Calculated properties

Rh2Si (Pnma) by r2SCAN → cohesive energy 5.91 eV per atom
gold by r2SCAN → cohesive energy 3.42 eV per atom [measured: cohesive energy = 3.82 eV per atom (298 K)]
thorium oxysulfide (P4/nmm) by r²SCAN+rVV10 → cohesive energy 7.50 eV per atom
rutile TiO2 (P42/mnm) by r²SCAN+rVV10 → cohesive energy 6.91 eV per atom [measured: cohesive energy = 458 kcal/mol, or 6.62 eV per atom (rutile)]